DFT results

DD-PBE0 on HSE06 geometries run on rutile tin dioxide in P4₂/mnm, titanium substituting for tin, charge +1, spin 1/2, about C2v symmetry, nucleus: Sn with 6 O at 2.05 to 2.09 Å, 4.83 Å from the atom with the most spin, mean of 4 alike (remark: the isotropic part lacks core polarization) finished: Fermi contact term of the ¹¹⁹Sn hyperfine interaction = 13.3 MHz, anisotropic ¹¹⁹Sn hyperfine coupling constant b (A∥ = a + 2b) = -0.69 MHz